First-principles data

ordered AlTe$_{0.5}$Se$_{0.5}$ (P$\bar{6}$m2), [11$\bar{2}$0]–[0001] shear strain: +1.5% / DFT-HSE06 (remark: doubtful: it includes the strain energy of another functional's geometry) / energy relative to the unstrained cell 0.178 meV/atom